First-principles data

| formula | functional | remark | result |
|---|---|---|---|
| orthorhombic FeAl6(111) on top of monoclinic ZnSiO3(010) | r²SCAN+rVV10 | this method failed a lab check: work of separation | work of separation W_sep 1.34 J/m^2 |
| cubic ZrMo2(100) on top of hexagonal GaN(11-20) | r²SCAN+rVV10 | this method failed a lab check: work of separation | work of separation W_sep 3.50 J/m^2 |
| rhombohedral MoB2(10-14) on top of orthorhombic Y3Ge4(001) | r²SCAN+rVV10 | - | work of separation W_sep 2.57 J/m^2; closest atomic contact across the interface 2.11 Å; Φ(MoB2) − Φ(Y3Ge4) 0.94 eV |
| Ca(111) on TiAl-ended Ti3AlN(111) (antiperovskite structure) | r²SCAN+rVV10 | - | work of separation W_sep 2.25 J/m^2; work of adhesion (capped at twice the metal surface energy) 1.12 J/m^2; equilibrium wetting angle θeq 0 deg; film–substrate separation 2.67 Å |
| orthorhombic AlInN2(100) [wurtzite (11-20)] on top of orthorhombic ZnSb(100) | r²SCAN+rVV10 | - | work of separation W_sep 1.49 J/m^2; closest atomic contact across the interface 1.96 Å; interface dipole Δ -1.14 eV |
| hexagonal Ti2AlC(0001) on top of CsCl-type YbPd(111) | r²SCAN+rVV10 | - | work of separation W_sep 3.36 J/m^2; closest atomic contact across the interface 2.59 Å; Φ(Ti2AlC) − Φ(YbPd) 0.84 eV |
| monoclinic YNbO4(22-1) on top of rhombohedral YOF(0001) | r²SCAN+rVV10 | - | work of separation W_sep 1.88 J/m^2; closest atomic contact across the interface 2.26 Å; interface dipole Δ 0.54 eV |
| Pm-3n Mo3Ge(111) on P-3m1 Pd3P2S8(0001) | r²SCAN+rVV10 | this method failed a lab check: work of separation | work of separation W_sep 2.32 J/m^2 |
| P6422 TaSi2(10-11) on Imm2 SrSi6N8(010) | r²SCAN+rVV10 | this method failed a lab check: work of separation | work of separation W_sep 2.16 J/m^2 |
| tetragonal BaTe3(101) on top of cubic BeSe(110) | r²SCAN+rVV10 | - | work of separation W_sep 0.33 J/m^2; closest atomic contact across the interface 2.49 Å; interface dipole Δ -0.33 eV |
| Cmcm Ta3N5(110) on Cm ScAl3N4(010) [wurtzite (11-20)] | r²SCAN+rVV10 | - | work of separation W_sep 1.95 J/m^2; closest atomic contact across the interface 1.86 Å; interface dipole Δ 1.37 eV |
| full-Heusler Co2FeAl(111) on top of cubic BaSe(100) | r²SCAN+rVV10 | this method failed a lab check: work of separation | work of separation W_sep 1.06 J/m^2 |
| monoclinic ScAl3N4(010) [wurtzite (11-20)] on top of cubic CdS(110) | r²SCAN+rVV10 | - | work of separation W_sep 0.99 J/m^2; closest atomic contact across the interface 2.23 Å; interface dipole Δ -0.99 eV |
| cubic Ag2O(110) on top of hexagonal SrCuAs(10-12) | r²SCAN+rVV10 | - | work of separation W_sep 2.12 J/m^2; closest atomic contact across the interface 1.90 Å; interface dipole Δ 1.32 eV |
| monoclinic As2Se3(010) on top of ferroelectric orthorhombic HfO2(110) | r²SCAN+rVV10 | - | work of separation W_sep 0.51 J/m^2; closest atomic contact across the interface 2.57 Å; interface dipole Δ -0.19 eV |
| hexagonal Pt2Ge(10-10) on top of chalcopyrite-type CuPN2(110) | r²SCAN+rVV10 | this method failed a lab check: work of separation | work of separation W_sep 2.08 J/m^2 |
| tetragonal BaCu2O2(001) on top of cubic AlP(110) | r²SCAN+rVV10 | - | work of separation W_sep 1.25 J/m^2; closest atomic contact across the interface 1.75 Å; interface dipole Δ -1.90 eV |
| rhombohedral In6WO12(0001) on top of antifluorite K2Te(111) | r²SCAN+rVV10 | - | work of separation W_sep 0.53 J/m^2; closest atomic contact across the interface 2.65 Å; interface dipole Δ 1.85 eV |
| tetragonal GeO2(110) on top of rhombohedral RbLaO2(0001) | r²SCAN+rVV10 | - | work of separation W_sep 0.50 J/m^2; closest atomic contact across the interface 2.78 Å; interface dipole Δ 3.64 eV |
| P63/mmc Zr(10-10) on Fm-3m ScN(100) | r²SCAN+rVV10 | this method failed a lab check: work of separation | work of separation W_sep 2.23 J/m^2 |
| rhombohedral Ni3S2(10-11) on top of tetragonal PdS(001) | r²SCAN+rVV10 | this method failed a lab check: work of separation | work of separation W_sep 1.24 J/m^2 |
| cubic CoSi(110) on top of cubic InP(110) | r²SCAN+rVV10 | this method failed a lab check: work of separation | work of separation W_sep 1.49 J/m^2 |
| Ru(0001) on top of AlF3(10−10) (rhombohedral trifluoride structure) | r²SCAN+rVV10 | this method failed a lab check: a work of adhesion's change between two substrates | work of separation W_sep 0.21 J/m^2; work of adhesion (capped at twice the metal surface energy) 0.21 J/m^2; equilibrium wetting angle θeq 159 deg |
| Fm-3m Co(111) on P-3c1 Mg4Nb2O9(0001) | r²SCAN+rVV10 | this method failed a lab check: work of separation | work of separation W_sep 0.80 J/m^2 |
| P63/mmc TaS2(0001) on P4bm Ba2TiSi2O8(100) | r²SCAN+rVV10 | this method failed a lab check: work of separation | work of separation W_sep 0.41 J/m^2 |
| rhombohedral Ba3W2O9(11-23) on top of orthorhombic Na2PtO2(001) | r²SCAN+rVV10 | - | work of separation W_sep 0.68 J/m^2; closest atomic contact across the interface 2.13 Å; interface dipole Δ 0.75 eV |
| scheelite ZrGeO4(001) on top of scheelite HfGeO4(001) | r²SCAN+rVV10 | - | work of separation W_sep 2.83 J/m^2; closest atomic contact across the interface 2.25 Å; interface dipole Δ -0.18 eV |
| Pt(001) on top of Si2N2O(110) (sinoite structure) | r²SCAN+rVV10 | this method failed its lab check | work of separation W_sep 2.13 J/m^2; work of adhesion (capped at twice the metal surface energy) 2.13 J/m^2; equilibrium wetting angle θeq 98 deg |
| hexagonal Ru7B3(11-20) on top of orthorhombic ScAlN2(010) [wurtzite (10-10)] | r²SCAN+rVV10 | this method failed a lab check: work of separation | work of separation W_sep 3.00 J/m^2 |
| Pnma Sr2Si(001) on Pnnm InS(100) | r²SCAN+rVV10 | - | work of separation W_sep 1.24 J/m^2; closest atomic contact across the interface 2.26 Å; interface dipole Δ -3.20 eV |
| tetragonal Mo5Si3(110) on top of cubic HfO2(110) | r²SCAN+rVV10 | this method failed a lab check: work of separation | work of separation W_sep 1.92 J/m^2 |
| triclinic In4Sn3O12(001) on top of cubic Li2Se(111) | r²SCAN+rVV10 | - | work of separation W_sep 1.11 J/m^2; closest atomic contact across the interface 1.76 Å; interface dipole Δ 0.91 eV |